When manganese at a Σ7 (321)[1̄11] symmetrical tilt grain boundary in face-centered cubic copper (1.05 solute atoms/nm²) is calculated with PBEsol (remark: the same calculation in r2SCAN missed its lab check), the segregation energy from its most stable site in bulk Cu (negative if bound) (most stable site) is -0.24 eV.